Simulation summary

When Ge substituting for Ga (site 2 of 2) in Ti4AuGa3 [P4/mmm] (1 in 12) is calculated with r2SCAN, the density of states within about 0.4 eV of the Fermi energy is 0.713 states/eV per atom.
When YPTe [P21/m] is calculated with r2SCAN, the density of states within about 0.4 eV of the Fermi energy is 0.271 states/eV per atom.
We ran OFR2 on a neutral Ta-on-W antisite ($\mathrm{Ta_{W}}$) in rhombohedral Ta$_5$W$_2$ [R-3m] (periodic cell with 28 atoms) and found that its density of states within about 0.4 eV of the Fermi energy is 0.999 states/eV per atom.
We ran r2SCAN on Cu substituting for Co ($\mathrm{Cu_{Co}}$) (14-fold site) in tetragonal Fe$_6$Co$_3$Pt$_2$Ni [P4mm] (x_Cu = 8.33%) and found that its density of states within about 0.4 eV of the Fermi energy is 0.617 states/eV per atom, its spin polarization around the Fermi energy is -60.85 %, its cell spin magnetic moment is 100.2 μB and its maximum site-projected spin moment is 3.341 μB.